Simulation summary

InGaN2 (Pmn21), (100) surface, 8.5 Å film / DFT (PBEsol) / ionization potential: 5.52 eV
Mg2Cd2HgTeSe4 (C2), (100) surface, 9.7 Å film / HSE06@PBE / ionization potential: 6.34 eV